Calculated properties

1. SnB12H12 (No. 15): r2SCAN with spin–orbit coupling valence-band spin-splitting energy 0.00 meV, VB spin-splitting coefficient α 0.00 eV Å, spin splitting of the conduction band 0.00 meV, k-linear conduction-band spin-splitting coefficient 0.00 eV Å
2. SrSnGe (No. 194): r2SCAN ρλ figure of merit along the worst transport axis 95.5 ×10⁻¹⁶ Ω m²
3. ZrNi3Si2 (No. 12): r2SCAN single-crystal elastic constant C11 333 GPa, single-crystal elastic constant C12 126 GPa, single-crystal elastic constant C13 142 GPa, single-crystal elastic constant C22 305 GPa, single-crystal elastic constant C23 147 GPa, single-crystal elastic constant C33 263 GPa
4. KAgZrSe3 (No. 63): r2SCAN+rVV10 effective electron mass in the a direction 0.25 m_0, electron mass parallel to the b-axis 6.0 m_0, electron effective mass along c 29 m_0
5. PaTeI2 (No. 8): HSE06 computed VBM–CBM gap 0.46 eV
6. BaScPt2Al (No. 119): r2SCAN color coordinate L* 75, CIELAB red-green coordinate a* 5, CIELAB b* (+ yellow, − blue) 15, metric chroma C*ab 16
7. Ca2N (R-3m): r2SCAN+rVV10 intensity reflection coefficient at 450 nm 20 %, intensity reflection coefficient at 550 nm 21 %, intensity reflection coefficient at 633 nm 17 %, intensity reflection coefficient at 650 nm 16 %
8. Mg5Ag2In2 (No. 64): r2SCAN electron occupation of the 4d subshell per silver atom 9.9, centroid of the occupied Ag 4d PDOS (EF = 0) -5.51 eV, electron occupation of the 5s subshell per indium atom 1.7, centroid of the occupied In 5s PDOS (EF = 0) -5.29 eV, electron occupation of the 5p subshell per indium atom 3.0, centroid of the occupied In 5p PDOS (EF = 0) -2.24 eV
9. Tl2AgUBr8 (No. 10): r2SCAN+U Bader partial charge averaged over Tl sites 0.73 e, Bader partial charge averaged over Ag sites 0.50 e, Bader partial charge averaged over U sites 2.30 e, Bader partial charge averaged over Br sites -0.53 e
10. ScNbCo2Bi2 (No. 31): r2SCAN bulk modulus divided by modulus of rigidity 1.86, P-wave velocity VP 4.68 km/s, sound velocity vT (shear mode) 2.62 km/s, Debye sound velocity vD 2.92 km/s, T_Debye 326 K, minimum phonon thermal conductivity 0.78 W/mK
11. YScMo2C3 (No. 8): r2SCAN Bader volume averaged over Y sites 14.1 Å^3, Bader volume averaged over Sc sites 10.7 Å^3, Bader volume averaged over Mo sites 16.3 Å^3, Bader volume averaged over C sites 13.6 Å^3
12. NiRhPd4 (No. 12): r2SCAN single-crystal elastic constant C44 97.6 GPa, single-crystal elastic constant C55 93.1 GPa, single-crystal elastic constant C66 56.1 GPa, single-crystal elastic constant C15 15.9 GPa, single-crystal elastic constant C25 10.9 GPa, single-crystal elastic constant C35 -24.5 GPa